DFT results

HISS gives substitutional Sb complexed with substitutional Se in diamond cubic Si (total magnetization (μB): 0 for q = +1, 1 for q = 0) (remark: it has rearranged away from the named sites; this method missed its lab check) a (+/0) level relative to the valence band maximum of 1.32 eV and a donor ionization energy (+/0) of 0.10 eV.
DFT-LDA gives anatase (TiO2)_8 containing 1 substitutional Hf at Ti positions ((101) film at -2% biaxial strain, space group Cm, the ideal anatase cell's axes) (remark: the same calculation in PBEsol on the r2SCAN+rVV10 structure missed its lab check) an a-axis high-frequency permittivity ε∞ of 6.31, a clamped-ion permittivity along the b axis of 6.64 and an ε∞ along c of 5.85.